First-principles data

compound & symmetry & case & functional & remark & result \\
\hline
Hf5 Zn1 & #65 & $\mathrm{Mo_{Hf}}$ (site 1 of 3), sublattice concentration 1/30 & r2SCAN+D3(BJ)-ATM & - & substitution energy E$_{sub}$ 0.12 eV \\
Hg3 S1 Se1 Te1 & #44 & neutral $\mathrm{Va_{Hg}}$ (next to 2 Se and 2 Te), 30-site supercell, all Δμ = 0 relative to the elemental phases & hybrid DFT (HSE06) & doubtful: it includes the strain energy of another functional's geometry & defect formation enthalpy ΔH$_f$ 1.47 eV \\
S6 Se4 Sn4 Ta1 & #156 & $\mathrm{Sb_{Sn}}$ (site 2 of 4), sublattice concentration 1/12 & HSE06+D3(BJ) & - & electronic density of states near the Fermi level (within about 0.4 eV) 0.158 states/eV per atom \\
N1 O1 Zr6 & #163 & $\mathrm{F_{O}}$, sublattice concentration 1/4 & hybrid DFT (HSE06) & - & electronic density of states near the Fermi level (within about 0.4 eV) 0.440 states/eV per atom \\
Al4 Ga3 P7 & #146 & neutral $\mathrm{P_{Ga}}$, 28-atom supercell & hybrid DFT (HSE06) & - & mean outward relaxation of the nearest neighbours around the defect 0.035 Å; largest displacement of a host atom 0.306 Å \\
indium nitride & #139 & biaxially strained by -2.4% in the (001) plane & DFT (LDA) & doubtful: the average over energy may be far from the value at the Fermi level itself, and can even change the other way & electronic density of states near the Fermi level (within about 0.4 eV) 0.092 states/eV per atom \\
Au1 Ni4 Tm1 & #216 & - & DFT-PBEsol & doubtful: the cells may be in different spin or electronic states, so their differences needn't come from the stated change & electronic density of states near the Fermi level (within about 0.4 eV) 2.240 states/eV per atom; near-E$_F$ spin polarization -59.04 %; largest on-site spin moment 1.576 μ_B \\
Ga5 In1 Mg6 & #12 & neutral $\mathrm{Ga_{i}}$, 24-site supercell, all Δμ = 0 relative to the elemental phases & DFT (LDA) & doubtful: it includes the strain energy of another functional's geometry & defect formation enthalpy ΔH$_f$ 0.61 eV \\
orthorhombic cesium permanganate & #62 & (001)-oriented surface, film 4.0 angstroms in thickness & hybrid DFT (HSE06) & - & calculated minimum vertical band gap 3.758 eV \\
Cu4 Fe1 S2 Se2 & #42 & - & hybrid DFT (HSE06) & - & net spin moment 0.44 Bohr magnetons per atom \\
Ir1 Pb2 Sn2 & #30 & - & DFT (r2SCAN) & - & E$_f$ -0.06 eV/atom \\
Ge1 Ti3 & #63 & (110)-oriented surface, film 10.0 angstroms in thickness & DFT-PBEsol & - & E$_{vac}$ − E$_F$ 3.50 eV \\
Mo2CoNiSi2 & R3m & - & hybrid DFT (HSE06) & doubtful: the k-mesh, or the interpolation on it, may be too coarse & electronic density of states near the Fermi level (within about 0.4 eV) 0.661 states/eV per atom \\
Hf1 Si2 Ta2 Zr1 & - & (100) surface slab, around 8 angstroms thick, outermost tantalum swapped out for molybdenum & DFT-PBEsol & - & electronic density of states near the Fermi level (within about 0.2 eV) 0.895 states/eV per atom; near-E$_F$ spin polarization -2.33 %; largest on-site spin moment 0.158 μ_B \\
Rb4 Sb4 Ti1 Zr1 & #23 & - & hybrid DFT (HSE06) & - & crystallographic density D$_x$ 3.777 g cm⁻³; avg. NN distance r$_{NN}$ 3.128 Å; a-axis length 7.145 Å; lattice parameter b 7.953 Å; lattice parameter c 14.98 Å; average distance from Ti to its 4 nearest neighbors 2.693 Å \\
La4 Sn3 Y1 & #140 & - & HISS & - & electronic density of states near the Fermi level (within about 0.4 eV) 0.817 states/eV per atom \\